According to harmonic transition-state theory on optB88-vdW//rev-vdW-DF2, the reaction RuO(cymene)* → Ru(cymene)* + O* on Ru(0001) (cymene: p-cymene) (remark: the same calculation in rev-vdW-DF2 missed its lab check on barriers) has a log10 of the forward rate constant in s⁻¹ (200 °C) of 11.6, a log10 of the forward rate constant in s⁻¹ (300 °C) of 11.8, a log10 of the forward rate constant in s⁻¹ (400 °C) of 12.0 and a log10 of the backward rate constant in s⁻¹ (300 °C, per site at unit coverages) of 6.6. At the harmonic transition-state theory on RPBE//rev-vdW-DF2 level, the reaction Mo(PhMe)2* → Mo(PhMe)* + PhMe* on Mo(110) (remark: the path may rise further; only an estimate, as no saddle converged) shows a log10 of the forward rate constant in s⁻¹ (200 °C) of 1.0, a log10 of the forward rate constant in s⁻¹ (300 °C) of 2.9, a log10 of the forward rate constant in s⁻¹ (400 °C) of 4.2, a log10 of the backward rate constant in s⁻¹ (300 °C, per site at unit coverages) of -16.9 and a log10 of the reaction probability per collision from the gas (300 °C) of -14.4.